| compound | case | method | remark | initial-state O 1s core-level binding energy shift relative to the O average in the defect-free film [eV] | change in the atom's initial-state O 1s binding energy on introducing the defect [eV] |
|---|---|---|---|---|---|
| low-density amorphous InGaZnO4 (5.53 g/cm³) | O atom (bonded to 1 In, 1 Ga and 1 Zn; 3.68 Å from the defect) at an O vacancy (charge 0; the missing O was bonded to 1 In, 1 Ga and 1 Zn; nearest metals Zn at 1.4 Å, Ga at 1.7 Å, In at 1.9 Å, Zn at 2.8 Å and Zn at 3.4 Å) | r2SCAN | not checked against measurements; a learned potential made the glass; with the core hole its sign may differ | -0.25 | -0.06 |